First-principles data

Q: What does PBEsol give for the (110) surface of Ca2AuN in Cmcm (10.3 Å film)?
A: The calculated band gap is 0.0 eV.

Task: estimate the WC result for AgBiF4 in P4/mmm.
Answer: calculated band gap 1.6 eV

Task: estimate the HSE06 result for LaAu3Al3 in Pmmn.
Answer: calculated band gap 0.0 eV

Q: What does HISS give for the (11-20) surface of NaSe in P63/mmc (7.0 Å film)?
A: The calculated band gap is 2.0 eV.